Calculated properties

crystal  space group  case  theory  remark  highest optical phonon frequency at Γ [cm⁻¹]
Au6LiAg  Cmmm  +0.75% uniaxial strain along [010]  DFT (PBEsol)  without LO-TO splitting  290